compound, case, method, shortest bond from adsorbate I to surface Si [Å]
atomic I adsorbed on Si-terminated NbSi2(10-12) precovered with 5.2 I per nm², 1.53 nm² cell, rev-vdW-DF2, 2.55